DFT results

(01-14) Mg3H4O surface [P3m1, #156] | r2SCAN meta-GGA | surface formation energy 0.50 J/m²
(111) InK5S4 surface [Pbca, #61] | r2SCAN+rVV10 | surface formation energy 0.23 J/m²